| Crystal | Symmetry | Functional | Remark | Result |
|---|---|---|---|---|
| triclinic Ge7O27Si5Sr3 | P1 | HSE | - | theoretical least direct gap 5.06 eV; theoretical band gap with spin-orbit coupling 4.90 eV; density 4.11 g/cm³; energy above competing phases 75 meV/atom |
| monoclinic Ba4P2S (111) | Cc | r2SCAN+rVV10 | may be polar | surface energy 0.7 J/m2 |